Simulation summary

r²SCAN run on orthorhombic Pt2CrSi3 [Pmc21, no. 26] finished: highest spin moment in any atom-centred sphere = 0.66 μB, energy of the most stable non-altermagnetic spin configuration with respect to the most stable altermagnetic one = -8.8 meV per magnetic atom
r²SCAN run on monoclinic RuAg3Sr2O6 [C2/m, no. 12] finished: highest spin moment in any atom-centred sphere = 1.59 μB
r²SCAN run on 6H-perovskite Ir2BiBa3O9 finished: highest spin moment in any atom-centred sphere = 0.19 μB
r2SCAN+U run on Cd2NiTeO6 [P21/c] finished: highest spin moment in any atom-centred sphere = 1.72 μB, energy of the most stable non-altermagnetic spin configuration with respect to the most stable altermagnetic one = -1.8 meV per magnetic atom
r2SCAN+U run on monoclinic Li2VO8P2 [P21/c, no. 14] finished: highest spin moment in any atom-centred sphere = 0.73 μB, energy of the most stable non-altermagnetic spin configuration with respect to the most stable altermagnetic one = -1.4 meV per magnetic atom
r²SCAN run on quaternary Heusler AlCoFeV [F-43m, no. 216] finished: highest spin moment in any atom-centred sphere = 1.51 μB
r²SCAN run on tetragonal AgYbF4 [I4/mcm, no. 140] finished: highest spin moment in any atom-centred sphere = 0.92 μB
r²SCAN run on orthorhombic Ga2CoBa [Cmcm, no. 63] finished: highest spin moment in any atom-centred sphere = 1.56 μB